First-principles data

When orthorhombic V<sub>4</sub>NiGa (No. 65) is calculated with r2SCAN, the mean atomic volume is 12.8 Å^3/atom.